formula, space group, functional, remark, N2 dissociation barrier starting from the gas-phase molecule at the r2SCAN level [eV]
(11-1) Al1 Ru2 Y2 surface, "C2/c, #15", r²SCAN, "on (11−1), with the saddle 0.77 eV below the gas", 0.00